* melt-quenched amorphous InGaZnO₄ (quench rate 3 K/ps), O atom (neighbours Zn at 1.97 Å (which has 4 O), Zn at 2.13 Å (5 O), In at 2.18 Å (6 O), In at 2.21 Å (5 O)), defect-free, melt-quenched sample 8, broadened by 1 eV, energy scale aligned to the experimental peak of ZnO: r²SCAN with half a core hole (remark: such values missed their lab check; a learned potential made the glass) O K-edge absorption threshold (taken at a cross-section of 0.25 Mb) 531.76 eV, O K-edge absorption centroid position in the 528–548 eV window 538.48 eV, position of the 1st of 3 absorption peaks at the O K edge 533.4 eV, O K-edge photoabsorption peak location (no. 2 of 3) 539.5 eV, photon energy at the 3rd of 3 O K-edge absorption maxima 544.7 eV